Computed values

| formula | space group | case | theory | remark | formation energy [eV] |
|---|---|---|---|---|---|
| Ga5AlAs5Sb | Pm | Ga_i^{0}, 24-atom supercell, referenced to the pure elements | vdW-DF2 | doubtful: it includes the strain energy of another functional's geometry | 3.26 |
| Ti2VO6 | P4_2/mnm | v_Ti^{0}, 36-atom supercell, referenced to the pure elements | r2SCAN | - | 8.33 |
| BaMg4Ge2Si | P4/mmm | V_Si^{0}, 32-atom supercell, referenced to the pure elements | r²SCAN+SOC | - | 2.12 |
| Sr3Ca3As4P2 | P-62m | As_P^{0}, 36-atom supercell, referenced to the pure elements | HSE06 | doubtful: it includes the strain energy of another functional's geometry | -0.12 |
| Co3Pd2Ni5 | Cm | Co_Pd^{0} (next to 5 Co, 3 Ni and 5 Pd), 30-atom supercell, referenced to the pure elements | PBEsol | - | 0.12 |
| CrPd9Cu2 | P4/mmm | neutral Pd vacancy (site 3 of 4), 48-atom cell, from the pure elements | PBEsol | not the ground state | 1.47 |
| SrRuCoO6 | P312 | neutral H interstitial, 27-atom cell, from the pure elements | r2SCAN | - | -1.33 |
| Co5Ni4 | I4/mmm | neutral Co vacancy (next to 8 Co and 4 Ni), 27-atom cell, Co-rich | N12 | doubtful: it includes the strain energy of another functional's geometry | 1.90 |
| Sr2CaCu2 | P4/mbm | V_Ca^{0}, 30-atom supercell, referenced to the pure elements | r2SCAN | - | 0.72 |
| Hf3Zr2S5Se5 | P3m1 | S_Se^{0} (site 1 of 5), 45-atom supercell, referenced to the pure elements | rev-vdW-DF2 | - | -0.55 |
| IrNi3Si2 | Pmc2_1 | V_Si^{0} (next to 1 Ir and 8 Ni), 24-atom supercell, referenced to the pure elements | SevenNet-l3i5 (machine-learned potential) | - | 2.54 |
| Sc6RhTe2 | P31m | Sc_Te^{0}, 27-atom supercell, referenced to the pure elements | HSE06 | doubtful: it includes the strain energy of another functional's geometry | 3.42 |
| ScIn2AlN4 | R-3m | O_i^{0}, 32-atom supercell, referenced to the pure elements | vdW-DF | doubtful: it includes the strain energy of another functional's geometry | 1.06 |
| InAl5P2As4 | Pm | V_As^{0} (site 2 of 4), 24-atom supercell, referenced to the pure elements | MS2 | doubtful: it includes the strain energy of another functional's geometry | 2.86 |
| Cd6HgTe7 | P1 | V_Cd^{0} (site 4 of 6), 28-atom supercell, referenced to the pure elements | r2SCAN | - | 2.90 |
| Sc6MnAs2 | P-62m | neutral O interstitial, 27-atom cell, from the pure elements | r2SCAN | - | -5.47 |
| AgAuSn | F-43m | V_Au^{0}, 24-atom supercell, referenced to the pure elements | PBEsol | - | 0.88 |
| Hf3C2Sn | P6_3/mmc | V_Sn^{0}, 36-atom supercell, referenced to the pure elements | PBEsol | - | 2.85 |
| Hf6C5 | R-3m | V_Hf^{0} (site 3 of 3), C-rich environment, 33 atoms per supercell | r²SCAN+SOC | doubtful: it includes the strain energy of another functional's geometry | 3.16 |
| Y3AsS2 | Immm | neutral S interstitial, 30-atom cell, from the pure elements | HSE06 | doubtful: it includes the strain energy of another functional's geometry | 1.02 |
| Mg5Ag2Zn | Pbam | V_Ag^{0}, 32-atom supercell, referenced to the pure elements | r²SCAN-L | doubtful: it includes the strain energy of another functional's geometry | 0.71 |
| Ta2NbW3 | Cmmm | Nb_W^{0} (next to 2 Nb and 6 Ta), 36-atom supercell, referenced to the pure elements | HSE06 | doubtful: it includes the strain energy of another functional's geometry | 0.18 |
| Ti2V2C3N | R-3m | v_V^{0}, 32-atom supercell, referenced to the pure elements | PBEsol | - | 5.71 |
| PdPtSn | P31m | Pt_Sn^{0} (next to 6 Pd and 3 Pt), 27-atom supercell, referenced to the pure elements | PBEsol | - | 1.82 |
| Cd5SSe4 | I-4 | Se_i^{0}, 30-atom supercell, referenced to the pure elements | r2SCAN | - | 1.60 |
| SrGeN2 | I-42d | neutral Ge-on-Sr antisite, 32-atom cell, from the pure elements | r2SCAN | - | 4.60 |
| Ge5Si7 | P-4m2 | V_Si^{0} (site 3 of 4), Ge-rich environment, 48 atoms per supercell | PBEsol | - | 2.90 |
| La6YS8 | I4/mmm | Y_i^{0}, 30-atom supercell, referenced to the pure elements | TM | doubtful: it includes the strain energy of another functional's geometry | -1.45 |
| NiCu11Sn4 | Pmm2 | neutral C interstitial, 32-atom cell, from the pure elements | PET-OMat-S (machine-learned potential) | - | 2.83 |
| MgLa2Cu3Zn4 | P-4m2 | V_Cu^{0} (5-fold site), 30-atom supercell, referenced to the pure elements | LDA | doubtful: it includes the strain energy of another functional's geometry | 0.81 |
| La2Zn2Al3 | P2_1/m | V_Zn^{0}, 28-atom supercell, referenced to the pure elements | HSE06 | doubtful: it includes the strain energy of another functional's geometry | 1.60 |
| La3GeN | C2/m | H_i^{0}, 30-atom supercell, referenced to the pure elements | r²SCAN+SOC | doubtful: it includes the strain energy of another functional's geometry | -0.24 |